Calculated properties

Compound & System & Theory & avg. NN distance r$_{NN}$ [Å] & Thickness t measured between outermost atomic centres [Å] & Distance from chromium to the closest atom in its first coordination shell [Å] & Maximum first-shell bond length around chromium [Å] \\
\hline
CrAsSe$_4$ & 2D slab, -1.5% in-plane biaxial strain & GGA-PBEsol & 2.458 & 3.002 & 2.436 & 2.450 \\